Calculations on AlB₂Sb₃ (Cmcm) with DFT (LDA) (remark: doubtful: it includes the strain energy of another functional's geometry) yield an energy of formation of 0.82 eV per atom. Calculations on Hf₃NbO₈ (Amm2) ((001) in-plane biaxial strain of +0.75%) with DFT-r2SCAN (remark: doubtful) yield a density of states within about 0.4 eV of the Fermi level of 0.298 states/eV per atom. Calculations on CoMnNiPb (F4̄3m) with SevenNet-l3i5 (machine-learned potential) yield a shear modulus (Hill average) of 32.11 GPa, a Young's modulus (Hill average) of 88.80 GPa, an elastic constant C11 of 138.7 GPa, an elastic constant C12 of 120.1 GPa, an elastic constant C44 of 68.71 GPa and a Poisson's ratio (Hill average) of 0.383. Calculations on AlInTe₃ (R3̄) with DFT-PBEsol yield an energy of formation of -0.28 eV per atom. Calculations on Mo₇N₈V (P3m1) with DFT-r2SCAN yield a density of states within about 0.4 eV of the Fermi level of 0.417 states/eV per atom. Calculations on CdHg₅Se₆ (C2) with HSE06@PBE yield a calculated smallest direct gap of 1.432 eV. Calculations on CoPdNi2 (C2/m) (+2% uniaxial strain along [100]) with EAM (force field) yield a volume of 12.2 Å³ per atom. Calculations on LiPTe₄Zn (I4̄) with PET-MAD-S 1.6 (machine-learned potential) yield an energy of formation of -0.33 eV per atom. With DFT-r2SCAN, we obtain for CaMnSb₂ (I4/mmm) (external pressure of 8 GPa) a largest spin moment on one atom of 3.898 μB. With DFT-HSE06, we obtain for C₃O₈Sn (C2) a calculated band gap of 4.84 eV. With DFT-PBE, we obtain for FeCo2Sn3 (Cmmm) (+0.5% uniaxial strain along [100]) a net moment of 0.27 μB per atom. With PET-OMat-S+D3(BJ) (machine-learned potential), we obtain for SSe₃W₂ (Cm) ((100) in-plane biaxial strain of +1.5%) a volume of 19.8 Å³ per atom.